Simulation summary

Q: What does r2SCAN give for Cs2OsZnC6N6 (Fm-3m)?
A: The energy of formation is -0.31 eV/atom.